{"formula": "tetragonal LaYAl2O6", "sg": "P4/mmm, #123", "xc": "SevenNet-0 (machine-learned potential)", "enthalpy of mixing ΔH_mix from the Pm-3m end members LaAlO3 and YAlO3 [meV atom⁻¹]": 2.319}